Simulation summary

| crystal | case | functional | remark | ¹⁷O C_Q [MHz] |
|---|---|---|---|---|
| InGaZnO₄ in the amorphous phase | O atom (bonded to 1 Ga and 2 Zn; 3.30 Å from the defect) at interstitial H (charge -1; as H on metal; nearest metals Zn at 1.6 Å, In at 2.1 Å, Zn at 2.8 Å, In at 3.0 Å and Ga at 3.3 Å) | HSE06 on r2SCAN geometries | such values missed their lab check; a learned potential made the glass; usually not the lowest form at this charge | 3.32 |